compound, space group, theory, result, observed
Mn₂OCl₂, Fddd, r2SCAN+U, electron mass (along a) 0.36 m_e; electron mass (along c) 0.47 m_e; electron mass (along b) 0.58 m_e, -
NiTe₂O₅, Pnma, r2SCAN+U, electron mass (along b) 1.1 m_e; electron mass (along a) 1.6 m_e; electron mass (along c) 8.2 m_e, -
Cs₃UF₆, C2/m, r2SCAN+U, electron mass (at 7° from the normal to the bc plane) 0.46 m_e; electron mass (along b) 0.49 m_e; electron mass (at 7° from c) 0.56 m_e, -
NaAgMnBr₆, P312, r2SCAN+U+rVV10, electron mass (in the ab plane) 3.4 m_e; electron mass (along c) 13 m_e, -
Bi4GeTe7, P-3m1, r2SCAN+rVV10, electron mass (in the ab plane) 0.23 m_e; electron mass (along c) 0.93 m_e, "electron mass 0.27 m_e (conductivity mass, strongly degenerate n-type, reflectivity), electron mass 0.27 m_e (298 K, conductivity mass, strongly degenerate n-type, plasma-edge reflectivity)"
KMgP, P4/nmm, r²SCAN, electron mass (in the ab plane) 0.23 m_e; electron mass (along c) 0.29 m_e, -
Li₂AgCaF₈, C2/m, r²SCAN, electron mass (along a) 2.0 m_e, -
ordered In₀.₅Al₀.₅P, I4̄2d, r²SCAN, electron mass (in the ab plane) 0.28 m_e; electron mass (along c) 1.2 m_e, -
NaPdAuO₄, Imma, r²SCAN, electron mass (along b) 4.5 m_e; electron mass (along a) 5.1 m_e; electron mass (along c) 10 m_e, -
IrIn2Ga, I41/amd, r²SCAN, electron mass (in the ab plane) 0.68 m_e; electron mass (along c) 1.8 m_e, -
AgAsO₂, C2, r²SCAN, electron mass (at 4° from the normal to the ab plane) 1.2 m_e; electron mass (at 4° from a) 1.5 m_e; electron mass (along b) 2.0 m_e, -
C28H26Mn2N4O10, P-1, r2SCAN+rVV10, electron mass (at 6° from [1−10]) 2.0 m_e; electron mass (at 10° from [110]) 4.5 m_e, -
Co3TiO8, P63mc, r2SCAN+U, electron mass (in the ab plane) 39 m_e; electron mass (along c) 17 m_e, -
beta-barium pentafluoroaluminate, -, r²SCAN, electron mass (at 22° from the normal to the bc plane) 0.50 m_e; electron mass (at 2° from [10−1]) 0.55 m_e; electron mass (along b) 0.59 m_e, -
Mg6MnFeO8, P4/mmm, r2SCAN+U, electron mass (in the ab plane) 0.35 m_e; electron mass (along c) 0.36 m_e, -
C₁₆H₁₁F₃O, P1̄, r2SCAN+rVV10, electron mass (at 16° from [110]) 3.7 m_e; electron mass (at 22° from a) 14 m_e, -